Calculated properties

Crystal	Symmetry	Case	Method	Lattice thermal conductivity [W/(m K)]	Isotopically pure lattice thermal conductivity [W/(m K)]	Lattice thermal conductivity in 100 nm grains [W/(m K)]	Lattice thermal diffusivity [mm²/s]	Isochoric heat capacity [MJ/(m³ K)]	Heat capacity weighted anharmonic linewidth percent of frequency
Sm₂O₂S (samarium oxysulfide)	P-3m1	at 300 K	r2SCAN meta-GGA	14	15	7.9	7.2	2.00	1.1